Cu2Sb-type MnAlGe (under 20 GPa pressure) was studied in PET-OMat-S (machine-learned potential) (remark: without LO-TO splitting), where its top optical phonon equals 415 cm-1.

orthorhombic Mn₄Zn₃GaGe₄ (Amm2) was studied in DFT (LDA), where its net moment equals 0.74 μB/atom.

Within DFT-PBEsol, Ti2Pt3 (C2/m) is found to have an energy of formation of -0.92 eV/atom.

Within DFT-r2SCAN, TaAs2 (P-1) is found to have a lattice constant a of 3.422 Å, a lattice constant b of 4.986 Å, a lattice constant c of 7.028 Å, a density of 10.12 g/cm³, a mean distance to the nearest neighbour of 2.603 Å and a mean distance from As to its 5 nearest neighbours of 2.693 Å. Measurements on TaAs2 (NbAs2 type, C2/m) find a density of 10.34 g/cm³ (X-ray density, X-ray diffraction).